Simulation summary

Calculations on TaRh$_2$ (Cmcm) with r2SCAN+SOC yield a formation energy from the elements of -0.5 eV/atom.

With SG4, we obtain for Rb$_2$CsNbSe$_4$ (I$\bar{4}$2m) an atomic volume of 46 Å^3/atom.

Calculations on BaCaGeS4 (P21/m) with DFT-r2SCAN yield an average distance from Ge to its 4 nearest neighbors of 2.205 angstrom.

Calculations on TaNiCuZn (F-43m) with DFT-r2SCAN yield a formation energy from the elements of -0.1 eV/atom.

With DFT-r2SCAN, we obtain for BaMnNiSbAs (C2221) a net spin moment of 0.6 Bohr magnetons per atom.

With HISS, we obtain for CsOsF6 (R-3m) a bulk elastic modulus of 12 GPa.

Calculations on MgPb2SnTe2S2 (P2/m) with r2SCAN+rVV10 yield a formation energy from the elements of -0.6 eV/atom.

With DFT-r2SCAN, we obtain for InGa$_4$AsBi$_4$ (R3m) an atomic volume of 31 Å^3/atom.

Calculations on ordered Nb$_2$In$_{0.5}$Ga$_{0.5}$C (P$\bar{6}$m2) with DFT-PBEsol yield a stiffness matrix element C33 of 292.2 GPa, a stiffness matrix element C44 of 125.3 GPa, a Hill-averaged Poisson ratio of 0.249, a polycrystalline longitudinal sound velocity of 6.379 km/s, an isotropic aggregate V$_S$ of 3.687 km/s and a Θ$_D$ (elastic) of 496.0 K.

Calculations on RbPN$_2$ (Fd$\bar{3}$m) with DFT-HSE06 yield a computed minimum vertical band gap of 4.424 eV.

With Stillinger-Weber (force field), we obtain for ordered Cd$_{0.8}$Hg$_{0.2}$Te (Imm2) an atomic volume of 34 Å^3/atom.

With DFT-HSE06, we obtain for ordered Sc$_2$As$_{0.5}$Sb$_{0.5}$Bi (P2/m) a computed E$_g$ of 0.0 eV.

Calculations on Sr$_5$BaO$_6$ (C2/m) with DFT-PBEsol (remark: doubtful) yield a CBM effective mass of 0.50 m₀.

Calculations on BeZn$_3$Te$_4$ (I$\bar{4}$2m) ((001)-plane biaxial strain: +2%) with OFR2 yield an atomic volume of 27 Å^3/atom.

Calculations on ordered TiS$_{0.5}$Se$_{0.5}$Te (P3m1) ((0001)-plane biaxial strain: -2.4%) with r2SCAN+rVV10 yield an a of 3.530 angstrom, a c of 13.02 angstrom, a ρ of 5.461 g/cc, a ⟨d$_{NN}$⟩ of 2.558 angstrom, a minimum first-shell distance around S of 2.392 angstrom and a longest center-to-vertex distance in the S coordination polyhedron of 2.392 angstrom.

Calculations on ordered GaSb$_{0.5}$P$_{0.5}$ (P$\bar{4}$m2) with DFT-r2SCAN yield a lattice thermal conductivity (κ$_{xx}$ + κ$_{yy}$ + κ$_{zz}$)/3 at 300 K of 28.47 W/m·K, a lattice thermal conductivity perpendicular to the c axis at 300 K of 30.10 W/m·K, a κ$_L$ along the c axis at 300 K of 25.22 W/m·K and an average κ$_L$ at 300 K (isotopically pure) of 29.42 W/m·K.

Calculations on Zr$_3$Si$_5$ (P$\bar{6}$2m) with DFT-HSE06 yield a computed E$_g$ of 0.0 eV.

With DFT-HSE06, we obtain for double perovskite Sr2AlTaO6 (Fm-3m) (at 2.5 GPa) a computed E$_g$ of 5.2 eV.

Calculations on phi-AgIn$_2$ (I4/mcm) with SevenNet-l3i5 (machine-learned potential) yield a formation energy from the elements of 0.0 eV/atom.

Calculations on ordered GaSe$_{0.5}$S$_{0.5}$ (P3m1) (+1% [1$\bar{1}$00] uniaxial strain) with r2SCANh yield a computed E$_g$ of 2.2 eV.

With HLE17, we obtain for YCoF6 (R-3) (on the lattice of InCoF6) a computed E$_g$ of 1.0 eV.

With HSE12, we obtain for Ti$_5$Pt$_3$ (Im$\bar{3}$m) a computed E$_g$ of 0.0 eV.

Calculations on Cd$_7$SeTe$_6$ (R3m) with DFT-HSE06 yield a computed E$_g$ of 1.3 eV.

With DFT-r2SCAN, we obtain for SrMgZnSi$_2$ (I$\bar{4}$m2) (fixed SrAgZnSi$_2$ cell) an intrinsic resistivity at 300 K of 37 μΩ·cm.